At the r²SCAN+rVV10 level, MoCl5 adsorbed on a full inhibitor layer of (3-aminopropyl)triethoxysilane (bound by APTES + H* → SiC7H18NO2* + C2H6O; 1.4 per nm²), less one molecule per cell, on a-SiO2 (4.1 OH/nm²) (supercell area of 1.45 nm²) (remark: one patch of a glass that a learned potential made; the slab has a lower form) shows a minimum Cl(molecule)–H(surface) distance of 2.18 Å, a shortest distance from the molecule's Mo to an inhibitor's N of 2.29 Å, a vertical distance of the precursor's Mo above the undisturbed layer's highest heavy atom of -0.9 Å and a Bader charge of the adsorbate of -0.16 e.
At the ωB97M-V//ωB97X-D3(BJ) level, the GaCl + AsH3⁺ product channel in the gas-phase dissociation of GaCl(AsH3)⁺ (remark: not checked against measurements) shows a reaction energy for dissociation at 0 K of 1.36 eV.